formula; space group; theory; remark; energy of mixing from MgSO4 and CdSO4 in the Cmcm structure [meV/atom]
CdMgS2O8; #38; DFT (r2SCAN); doubtful: the cell and its end members may not have kept one structure; 29.78